{"formula": "Ir", "sg": "Fm-3m", "case": "free-standing 1.52 nm diameter [111] nanowire, 85 atoms per repeat", "xc": "DFT-r2SCAN", "fraction of bulk bonds broken in the ideal cut (bond cutoff 3.27 Å) [%]": 18, "fraction of atoms with CN < CN_bulk in the ideal bulk-truncated structure [%]": 56}
{"formula": "trigonal Al₃Cu₂", "sg": "No. 164", "case": "freestanding [21̄1̄0]-oriented nanowire, 1.16 nm in diameter,, modeled as a periodic Al₁₈Cu₁₂ cell of 30 atoms", "xc": "DFT-r2SCAN", "fraction of bulk bonds broken in the ideal cut (bond cutoff 3 Å) [%]": 20, "fraction of atoms with CN < CN_bulk in the ideal bulk-truncated structure [%]": 67}